Simulation summary

Crystal  Symmetry  Theory  Density of states N(E) averaged over approximately E<sub>F</sub> ± 0.2 eV [states/eV per atom]  Average Fermi velocity [10⁵ m/s]
La2Pd  R-3m  N12  1.374  3.108